First-principles data

| formula | space group | case | method | remark | result |
|---|---|---|---|---|---|
| dissociation of gaseous Pt(CO)3(PH3) into Pt(CO)3 and PH3 | - | - | r2SCAN-D4//ωB97X-D3(BJ) | not checked against measurements | BDE at 0 K 0.75 eV |
| gaseous TaCl2Br2 | - | name: dibromodichlorotantalum | ωB97X-D3(BJ) | - | central atom–ligand distance d(Ta–Cl) 2.272 angstrom; central atom–ligand distance d(Ta–Br) 2.416 angstrom; Br–Ta–Br interatomic angle 104 deg; smallest bromine–tantalum–chlorine angle 104 deg; largest Br–Ta–Cl bond angle 120 deg; Cl–Ta–Cl interatomic angle 104 deg |
| an As dangling bond (backed by one As, one Ga and one In) near the interface of Al2O3 on As-terminated In0.5Ga0.5As(001) | - | 1.3 Å into the In0.5Ga0.5As from interface 1, the upper As-terminated (001) face of In0.5Ga0.5As against Al2O3, total charge 0, reaction: As-H + HF → As-F + H2 | HSE06 hybrid DFT | one path at one site in one model; an end point may not be fully relaxed; not checked against measurements | ΔE of the final state (reference: passivated site alone at q = 0 and free HF) 0.40 eV; reaction energy from isolated reactants to isolated products 0.17 eV |
| wurtzite OZn | P6_3mc | ruthenium on the zinc site, charge +1, spin 5/2, about C3v symmetry, nucleus: O with 4 Zn at 1.97 to 2.01 Å, 3.19 Å from the atom with the most spin | DD-PBE0 on HSE06 geometries | - | ¹⁷O isotropic hyperfine coupling constant -0.51 MHz; ¹⁷O anisotropic hfi parameter (A∥ − a)/2 -0.41 MHz; C_Q(¹⁷O) 0.25 MHz; Voronoi atomic spin population ρ 0.008 electrons |
| gas-phase reaction YCp3(NH3) → YCp3 + NH3 | - | - | a collision-limit estimate on ωB97M-V//PBE0-D3(BJ) | not checked against measurements | upper-bound log10 k(p→∞) at 200 °C, with k in s⁻¹ 8.5; upper-bound log10 k(p→∞) at 300 °C, with k in s⁻¹ 9.9; upper-bound log10 k(p→∞) at 400 °C, with k in s⁻¹ 10.9 |
| Ir growth on Ir(111) by thermal ALD, half-cycle A: IrH(CO)4, half-cycle B: H2O | - | doses: 10 Pa for 2 s then 100 Pa for 10 s, with 5 s purges | a mean-field microkinetic model on rev-vdW-DF2 (worse than guessing on published processes) | this model missed its lab check; the model has no sink for the precursor's carbon, so any that stays limits growth; no sign that the precursor is stable; rests on which adsorbates are assumed to crowd each other; by-products leave only because the model's crowding weakens their binding | high-temperature end of the ALD window for a scan from 50 to 400 °C 50 °C |
| the gas-phase dissociative electron attachment e⁻ + GeCpCl3 → GeCpCl2 + Cl⁻ | - | - | PBE0-D3(BJ)//ωB97X-D3(BJ) | not checked against measurements | thermochemical threshold at 0 K 0.34 eV |
| wurtzite GaN | P63mc | vacancy of Ga, charge 0, spin 3/2, about C3v symmetry, nucleus: N with 3 Ga at 1.92 Å, with the most spin, mean of 4 alike | HSE06 hybrid DFT | - | l = 1 component of the spin population in the atom's PAW sphere 0.445 electrons |
| diamond cubic Si | Fd-3m | chromium on a lattice site, ground-state configuration in each charge state | r2SCAN meta-GGA | one charge would lose its carrier to a band | (0/−1) CTL above the VBM 0.79 eV; pressure coefficient of the (0/-1) charge transition level with respect to the valence band edge -2 meV/GPa; pressure coefficient of the energy separation from the (0/-1) level up to the CBM -16 meV/GPa |
| gas-phase dissociative ionization e⁻ + ZrCl(OEt) → Zr(OEt) + Cl⁺ + 2 e⁻ | - | - | PBE0-D3(BJ)//ωB97X-D3(BJ) | not checked against measurements; a ground state's spin is unsure | thermochemical threshold at 0 K 18.29 eV |
| gas-phase reaction SiMe3(NHiPr) → SiHMe3 + HN=CMe2 | - | - | transition-state theory on PBE0-D3(BJ) | not checked against measurements | log10 of the high-pressure-limit rate constant in s⁻¹ at 200 °C -21.5; log10 of the high-pressure-limit rate constant in s⁻¹ at 300 °C -15.5; log10 of the high-pressure-limit rate constant in s⁻¹ at 400 °C -11.3 |
| N2OSi2 | Cmc2_1 | antisite nitrogen on the oxygen sublattice neighboring the hydrogen interstitial, Q = +1, S = 1/2, point group ~Cs | PBEsol on HSE06 geometries | - | total spin population on the H atoms 0.02 electrons; total spin population on the N atoms 0.92 electrons; total spin population on the O atoms 0.07 electrons; total spin population on the Si atoms -0.01 electrons |
| h-BN | P6_3/mmc | tungsten interstitial | r2SCAN+rVV10 with HSE06 band edges | a lower state may be missing; a charge may not be stable | max. stable charge state q 3 e |
| clean (100) surface of TiN | - | reaction iPrOH → C3H7O* + H* (by C-H scission, with the H going to the surface's N; iPrOH = isopropanol), lateral cell area: 1.16 nm² | r2SCAN+rVV10 | its electronic state is in doubt | interatomic distance across the newly formed H–N bond in the relaxed product 1.03 angstrom |
| H interstitial near the interface of coherent Si0.75Ge0.25 on Si(001) | - | 1.3 Å into the Si from interface 1, bonded to 2 Si at charge +1, bonded to 1 Si at charge -1, Fermi level at the VBM of Si0.75Ge0.25, against H2 molecules | HSE06 hybrid DFT | one site in one model; not checked against measurements | formation energy of the +1 charge state 1.11 eV; formation energy of the 0 charge state 1.78 eV; formation energy of the -1 charge state 2.15 eV |
| dicobalt hexacarbonyl tert-butylacetylene adsorbed on fluorinated monoclinic HfO2(-111), with 18.3 F per nm² | - | adsorbed without dissociation, 0.76/nm² | RPBE-D3//r2SCAN+rVV10 | not checked against measurements; the surface is metastable, as it has a lower form; a bond of the surface opens | E_ads (negative for stable adsorption) -0.49 eV |
| reaction of adsorbed Si2H6 with adsorbed Cl to form adsorbed SiH3SiH2 and adsorbed HCl on the (110) surface of CsCl-structured RuSi terminated by both Ru and Si | - | - | harmonic transition-state theory on rev-vdW-DF2 | this method missed its lab check on barriers; a bond is so stretched that an adsorbate may be little more than its pieces | log10 k_b (s⁻¹ per site, unit coverages) at 300 °C 13.1 |
| gaseous MnF2 | - | name: manganese difluoride | ωB97M-V//ωB97X-D3(BJ) | not checked against measurements | vertical ionization energy 11.60 eV; adiabatic ionisation potential (AIP) 11.13 eV; VEA 1.21 eV; AEA 1.24 eV; VDE (anion) 1.28 eV |
| HfO4Zr | Cmmm | zinc interstitial | HSE06 hybrid DFT | - | shortest Zn–O bond length, q = +2 1.93 angstrom; shortest Zn–O bond length, q = +1 1.91 angstrom; shortest Zn–O bond length, q = 0 1.92 angstrom |
| the aqueous reaction H2O2 + Al(OH)2(OAl(OH)2(H2O))(H2O) → Al(OH)2(OOH)(H2O) + Al(OH)3(H2O) | - | undissociated molecules at 1 mol/L in pure water, no explicit solvent | r2SCAN-D4/SMD//B3LYP-D4 | checked against only a few measurements | change in Gibbs energy on reaction at 25 °C 56.1 kJ mol⁻¹ |
| CSi | P6_3mc | (0001) 1SSF(4,2), 6H polytype, stacking in Zhdanov notation, counted towards the silicon face | LDA on r2SCAN geometries | - | planar fault energy 3.0 mJ/m² |
| a-Ta2O5 with an OH site density of 4.7 sites/nm² | - | reaction Mo(CO)6 → Mo(CO)5* + CO, 1.27 nm² surface unit cell, gas-phase pressure of 10 Pa | transition-state theory on optB88-vdW//r2SCAN+rVV10 | r2SCAN+rVV10 missed its lab check on sticking probabilities; one patch of a glass that a learned potential made; the slab has a lower form | E_a(from adsorbed state, 250 °C) in the Arrhenius rate law 1.24 eV; lg(k/s⁻¹) for the reaction starting from the adsorbed state, 250 °C 1.1; log10 of the rate constant of the reverse reaction in s⁻¹ at 250 °C 7.0; lg of the reactive collision probability at the surface at 250 °C -8.5 |
| Cu | Fm-3m | (111) cleavage with La replacing Cu atoms at the fracture plane, La areal density 4.52 nm⁻², i.e. 1 per 4 in-plane primitive cells, uncharged cell, interlayer spacing 2.06 Å at the cut | RPBE on rescaled r2SCAN geometries | not checked against measurements; the guests by themselves already part the crystal | Griffith work of fracture after relaxation (both fracture surfaces together) 1.07 J m⁻² |
| clean Ru(0001) surface | - | C atom (bonded to 2 H, C and Si) of intact adsorbed Si(nPr)Cl3, surface coverage 0.99 nm⁻² | RPBE ΔSCF on r2SCAN+rVV10 geometries | not checked against measurements; at best metastable, as a reacted form is lower | core-level C 1s binding-energy shift (relative to C bonded to 2 H, C and Si in gaseous Si(nPr)Cl3, after adding the adsorbate-free surface's work function) -1.12 eV |